crystal & symmetry & theory & remark & result \\
\hline
ordered PbAl$_{0.5}$Ga$_{0.5}$SnH & P3m1, trigonal & r²SCAN & - & V/N 21.5 Å³ per atom \\
NaBe4As3 & P4/mmm & BEEF-vdW & doubtful: the cell is unstable against strain in DFT & elastic constant C$_{11}$ 147.2 GPa; elastic constant C$_{12}$ 1.83 GPa; elastic constant C$_{13}$ 16.60 GPa; elastic constant C$_{33}$ 76.95 GPa; elastic constant C$_{44}$ -8.40 GPa \\